We ran optB88-vdW//rev-vdW-DF2 on the CH2C(C)C(C)CO/Ru(0001) adsorption system (remark: the same calculation in rev-vdW-DF2 missed its lab check) and found that its formation energy relative to CH4(g), H2O(g) and H2(g) is 7.13 eV.
When the CH2CH(CH2)O/Mo(111) adsorption system is calculated with rev-vdW-DF2 (remark: this method missed its lab check), the formation energy relative to CH4(g), H2O(g) and H2(g) is 1.51 eV.
When N on O's site in amorphous InGaZnO4 (cooled at 270 K/ps) (at an O site originally bonded to Zn at 1.87 Å, Zn at 1.98 Å, In at 2.08 Å, In at 2.22 Å, Fermi level at the conduction band minimum, against ½N2 and ½O2) is calculated with HISS (remark: a learned potential made the glass; not checked against measurements, and a related check on crystals missed; one site in one model; includes a lasting rearrangement of the glass), the ΔEf (charge +1) is 6.18 eV.
When the CH(O)CH2CH2CHCHCH2CH2CH ring adsorbed on Rh(111) is calculated with rev-vdW-DF2 (remark: this method missed its lab check), the formation energy relative to H2O(g), CH4(g) and H2(g) is 6.93 eV.